{"formula": "monoclinic ZrO2", "case": "Se-on-O substitution (Se(O)), charge -1, spin 1/2, on the O site with 3 Zr at a mean 2.09 Å, about C1 symmetry, nucleus: Zr with 7 O at 2.04 to 2.34 Å and 1 Se at 3.42 Å, 4.03 Å from the atom with the most spin", "xc": "HSE06", "remark": "not checked against measurements; the sign means little, as η is near 1", "e²qQ/h (⁹¹Zr) [MHz]": 28.5, "electric field gradient asymmetry parameter": 0.92}
{"formula": "ordered Hf0.5Zr0.5O2", "sg": "Pc", "case": "Al-C pair (Al(Hf)–C(O)), polar orthorhombic phase, Hf and Zr in alternate (001) planes, charge 0, spin 1/2, on the O site with 2 Hf and 1 Zr at a mean 2.11 Å, about C1 symmetry, nucleus: Zr with 7 O at 2.09 to 2.26 Å, 3.15 Å from the atom with the most spin", "xc": "HSE06", "e²qQ/h (⁹¹Zr) [MHz]": -37.4, "electric field gradient asymmetry parameter": 0.73, "Voronoi spin population of the atom [electrons]": 0.009, "PAW-sphere s spin population of the atom [electrons]": 0.003, "p-orbital spin population in the atom's PAW sphere [electrons]": 0.001, "d-orbital spin population in the atom's PAW sphere [electrons]": 0.006}